Calculated properties

Crystal; Space group; System; Functional; Remark; Result
hexagonal BaZnGa; P63/mmc; -; PET-OMat-S (machine-learned potential); -; bulk modulus K 32 GPa
rhombohedral LiSc2NbO6; R3; V_Sc^{×} (site 2 of 2), 40 atoms/cell; r2SCAN+rVV10; -; "net spin magnetic moment per cell 3 μ_B; largest single-site spin moment (m_max) 0.764 μ_B"
monoclinic RbGaP; C2/m; P_i^{×}, 36 atoms/cell; HSE06 hybrid DFT; -; "calculated width of the largest electronic gap close to EF 0.997 eV; calculated occupied-unoccupied gap 0.000 eV"
hexagonal CsVCl3; P63/mmc; (11-20) surface plane, film thickness 10.8 Å; HSE06 hybrid DFT; not the ground state; calculated Eg 2.73 eV
tetragonal Mo3Cr4; I4/mmm; (110) surface plane, film thickness 10.5 Å; r2SCAN meta-GGA; -; E_surf 3.03 J/m2
AgSbGa2S5; -; Sn_Sb in a sheet, 1-in-4 replacement; DFT (PBEsol); doubtful; "net spin magnetic moment per cell 0.333 μ_B; largest single-site spin moment (m_max) 0.039 μ_B"
hexagonal CaRh3Sn2; P6mm; V_Ca^{×}, 36 atoms/cell; HISS; -; density of states within about 0.4 eV of the Fermi energy 0.376 states/eV per atom
monoclinic LaCuO3; P21/c; (100) surface plane, film thickness 12.8 Å; HISS; -; electron affinity 2.49 eV